{"formula": "otherwise clean (10-10)-oriented InN surface", "case": "reaction OH* → O* + H* (decomposition of an adsorbed fragment; the group's H moves to a surface N atom that is three or more bonds from its site, and its O atom bonds to a surface In atom that is two bonds from its site) at two bonded surface atoms (In-OH and N-H), surface supercell of 1.61 nm²", "xc": "r2SCAN+rVV10", "ZPE correction to the barrier [eV]": -0.09, "ZPE contribution to the reaction energy ΔE [eV]": 0.02}
{"formula": "Ge(100)-2×1 with the dangling bond of every dimer atom saturated by one F", "case": "etch step F2(g) → F (on a further Ge and a further Ge) + F (on the site's neighbour Ge), with the surface's Ge-Ge parted (the first reaction of F2 near the Ge-Ge back bond of (*Ge)2(*GeF)GeF), in-plane cell area of 1.28 nm²", "xc": "r2SCAN+rVV10", "barrier ZPE correction (referenced to the adsorbed initial state) [eV]": -0.02, "ΔE_ZPE of the transition state vs. separated reactants [eV]": 0.00, "zero-point contribution to the adsorption energy of the reactant [eV]": 0.03, "vibrational zero-point correction to the product energy with respect to the infinitely separated reactants [eV]": 0.03}
{"formula": "H/Si(001)-(2×1), H-covered everywhere but the reaction site", "case": "reaction Si3H8(g) → Si3H7* + H* (dissociative adsorption) at neighbouring atoms of two dimers in one row (bare Si and bare Si), surface supercell of 2.36 nm²", "xc": "r2SCAN+rVV10", "zero-point vibrational contribution to the activation energy out of the adsorbed precursor state [eV]": -0.03, "ΔE_ZPE of the TS with respect to the separated reactants [eV]": -0.01, "ZPE contribution to the adsorption energy of the precursor state before reaction [eV]": 0.01, "ΔE_ZPE of the product state, referenced to the separated reactants [eV]": 0.04}
{"formula": "diamond(100)-(2×1), with one H on each dimer atom", "case": "etch step (*C)2(*CH)CH + NF2(g) → (*C)2(*CH)C• + NHF2(g) (NF2• taking H), 1.01 nm² cell", "xc": "r2SCAN+rVV10", "barrier ZPE correction (referenced to the adsorbed initial state) [eV]": -0.08, "ΔE_ZPE of the transition state vs. separated reactants [eV]": -0.07, "zero-point contribution to the adsorption energy of the reactant [eV]": 0.01, "ΔZPE of reaction (isolated reactants to isolated products) [eV]": 0.03}